Simulation summary

| formula | space group | case | functional | remark | formation energy [eV per atom] | expt. |
|---|---|---|---|---|---|---|
| B2NSb | P3m1 | - | SevenNet-l3i5 (machine-learned potential) | doubtful: it relaxed to a cell whose proportions differ from the given one's by over 8% | 0.58 | - |
| PbSrZr2O6 | P4/mmm | - | LDA | - | -3.22 | - |
| yttrium monoaluminate (YAlO3) | R-3c | - | PBEsol | - | -3.45 | YAlO3 (perovskite, Pnma): formation enthalpy = -1813.4 kJ/mol (298 K) |
| LiTiO2 | R3m | - | SevenNet-0 (machine-learned potential) | - | -2.60 | - |
| ordered Hf0.75Zr0.25O2 | Amm2 | - | BLYP | - | -3.73 | - |
| Tl2InCl3 | Cmmm | - | WC | - | -1.03 | - |
| Ti2PtAu | P4/mmm | - | PET-OMat-S (machine-learned potential) | - | -0.64 | - |
| HfTaC2 | P2/m | P2/m order | SCAN | doubtful: it includes the strain energy of another functional's geometry | -0.91 | - |